| compound | symmetry | system | method | remark | result |
|---|---|---|---|---|---|
| SiH4 adsorbed on GaN(0001), with H on three in four of the top Ga atoms | - | coverage 0.95 per nm², intact | r2SCAN+rVV10 | the slab has an unscreened polarization field | length of the shortest adsorbate-to-surface H-Ga bond 1.88 angstrom; largest change in silicon-hydrogen bond length on adsorption 0.046 angstrom |
| N on O's site in amorphous In-Ga-Zn oxide (In:Ga:Zn = 2:1:1) | - | at an O site originally bonded to Zn at 1.92 Å, Zn at 2.02 Å, In at 2.09 Å, In at 2.15 Å, Fermi level at the conduction band minimum, against ½N2 and ½O2 | r²SCAN | a learned potential made the glass; not checked against measurements, and a related check on crystals missed; one site in one model | E<sub>f</sub> (q = +1) 5.29 eV; E<sub>f</sub> (q = -1) 3.93 eV |
| reaction Fe(CO)<sub>3</sub>(NH<sub>3</sub>)(g) + e⁻ → Fe(CO)<sub>3</sub>⁺(g) + NH<sub>3</sub>(g) + 2e⁻ | - | - | r2SCAN-D4//ωB97X-D3(BJ) | not checked against measurements | E<sub>th</sub> (thermochemical, 0 K) 9.17 eV |
| RbCu4S3 | P4/mmm | r2SCAN structure | LAK + Boltzmann transport with a constant relaxation time | the same calculation in r2SCAN missed its lab check on Hall coefficients for a constant mean free path; so anisotropic that a polycrystal's value can lie far from the mean | normal Hall coefficient at 295 K (low field along a, negative for n-type conduction) 7.76 ×10⁻¹⁰ m³/C; 295 K low-field ordinary Hall coefficient (B along c, electrons negative, holes positive) 4.52 ×10⁻¹⁰ m³/C; directional mean of the ordinary Hall coefficient for ω<sub>cτ</sub> ≪ 1 at 295 K (R<sub>H</sub> < 0 for electrons) 6.68 ×10⁻¹⁰ m³/C |
| decomposition CH<sub>2</sub>CH* → C<sub>2</sub>H<sub>2</sub>* + H* over Si-terminated PtSi(011), indexed with b < a < c | - | - | optB88-vdW//rev-vdW-DF2 | the same calculation in rev-vdW-DF2 missed its lab check | transition-state energy relative to the adsorbed reactant 1.58 eV |
| H<sub>2</sub>S on fluorinated wurtzite ZnO(10-10), surface F density 11.9 × 10¹⁴ cm⁻² | - | coverage 0.75 per nm², intact | r2SCAN+rVV10 | the surface is metastable, as it has a lower form; a bond of the surface opens | length of the shortest adsorbate-to-surface S-Zn bond 2.36 angstrom; d<sub>min</sub>(H···F) for S-H···F hydrogen bonds donated by the adsorbate 1.95 angstrom; largest change in sulfur-hydrogen bond length on adsorption 0.023 angstrom |
| bare (0001) face of cobalt | - | HfCl4 adsorbed on a full inhibitor layer of acetylacetone (enol) (bound by Hacac → C5H7O2* + ½ H2; 2.7 per nm²), less one molecule per cell,, 1.47 nm² cell | rev-vdW-DF2//r2SCAN+rVV10 | not checked against measurements | adsorption energy for molecular (undissociated) adsorption, negative if favourable -1.97 eV |
| c-silicon | - | N<sub>i</sub>, charge 0, spin 1/2, about Cs symmetry, nucleus: Si with 1 N at 1.77 Å and 3 Si at 2.33 to 2.46 Å, 3.01 Å from the atom with the most spin | DD-PBE0 on HSE06 geometries | the isotropic part lacks core polarization | ²⁹Si isotropic hf coupling (A<sub>xx</sub> + A<sub>yy</sub> + A<sub>zz</sub>)/3 -57.4 MHz; axial spin-dipolar term b of the ²⁹Si A-tensor (A∥ = a<sub>iso</sub> + 2b) -1.41 MHz |
| beta-gallium(III) oxide | - | F<sub>O</sub>–V<sub>Ga</sub> pair, charge -1, spin 1/2, on the Ga site with 4 O at a mean 1.84 Å and the O site with 3 Ga at a mean 1.91 Å, about Cs symmetry, nucleus: F with 2 Ga at 1.95 to 1.96 Å, part of the defect, 6.31 Å from the atom with the most spin | HSE | in a test radical the isotropic part was over 25% off the all-electron value | isotropic part of the fluorine-19 hyperfine coupling 0.31 MHz; ¹⁹F axial hyperfine parameter (A∥ − a<sub>iso</sub>)/2 -0.22 MHz |
| gaseous Ru(C4H6) | - | name: (butadiene)ruthenium | CCSD(T)//ωB97X-D3(BJ) | not checked against measurements | first vertical ionization energy 6.55 eV; adiabatic ionization potential 6.47 eV; vertical electron affinity 0.41 eV; adiabatic electron affinity (AEA) 0.46 eV; anion VDE 0.43 eV |
| gas-phase reaction YCl2(NCO) → YCl2 + NCO | - | - | PBE0-D3(BJ) | - | r(Y-N), leaving ligand, reactant geometry 2.123 angstrom; total Wiberg-Mayer bond order to the leaving ligand 0.77; relaxed force constant (1/compliance constant) of the scissile bond 247 N/m; total Bader charge of the departing ligand in the reactant complex -0.75 e; electronic dissociation energy with fragments kept at their geometries in the reactant 515 kJ/mol |
| monoclinic P21/c HfO<sub>2</sub> with 6.25% cation-site Al doping and 1.56% of O sites vacant for charge compensation | - | clamped to the polar phase's (001) plane at -2% biaxial strain, in its own lowest orientation, one quasi-random Hf30Al2O63 cell | r2SCAN+rVV10 | - | average transverse effective charge Z*<sub>T</sub> of Al 3.35 e; average transverse effective charge Z*<sub>T</sub> of Hf 5.09 e; average transverse effective charge Z*<sub>T</sub> of O -2.53 e |
| amorphous Al<sub>2</sub>O<sub>3</sub> surface with OH at an areal density of 7.2 nm⁻² | - | Cl atom (bonded to Ga; accepting an H bond from O; one of 3 alike) of intact adsorbed GaCl3, coverage 0.90 per nm² | PBEsol ΔSCF on r2SCAN+rVV10 geometries | its lab check passed, but had no case like this; one small patch, and a learned potential made the glass; the surface is metastable, as it has a lower form; a bond of the surface opens | Cl 2p3/2 BE (vs. E<sub>vac</sub> of the adsorbate-free surface, one-point calibration to experiment) 204.22 eV |
| uncovered W(100) substrate | - | one impact of a neutral 15 eV He atom, incident along the normal, on a line that passes 0.70 Å from W at the top and 1.64 Å from W 1.5 Å below the top, slab at 0 K, depths below the host's highest atom, negative above it | r2SCAN molecular dynamics | one trajectory, not a mean | potential energy gained by the system at time 0.5 fs 0.02 eV; potential energy gained by the system at time 2.9 fs 0.09 eV; potential energy gained by the system at time 5.3 fs 0.23 eV; potential energy gained by the system at time 7.8 fs 1.25 eV; potential energy gained by the system at time 10.6 fs 9.97 eV; potential energy gained by the system at time 11.1 fs 10.00 eV |
| a-SiO<sub>2</sub> slab with 4.1 surface OH per nm² | - | reaction Mo(cht)(CO)3 → Mo(cht)(CO)2* + CO (Mo(cht)(CO)3 = tricarbonyl(cycloheptatriene)molybdenum) at a full inhibitor layer of bis(dimethylamino)dimethylsilane (bound by SiMe2(NMe2)2 + H* → SiC4H12N* + C2H7N; 2.1 per nm²), 1.45 nm² cell, gas at 10 Pa | transition-state theory on optB88-vdW//r2SCAN+rVV10 | not checked against measurements; an unconfirmed saddle; one patch of a glass that a learned potential made; other bonds change too; the slab has a lower form; with estimated vibrations | log10(k/s⁻¹) from the adsorbed state at 250 °C -9.1 |
| AlHMe2 adsorbed on bare RuAl(110) | - | coverage 1.00 per nm², intact | r2SCAN+rVV10 | partly dissociated, with a bond stretched by over 18%; at best metastable, as a reacted form is lower in r2SCAN+rVV10 | slab deformation energy 0.06 eV; adsorbate preparation energy 1.20 eV; E<sub>int</sub> between the deformed adsorbate and surface -4.12 eV; nonlocal correlation contribution to the adsorption energy (dispersion) -0.35 eV |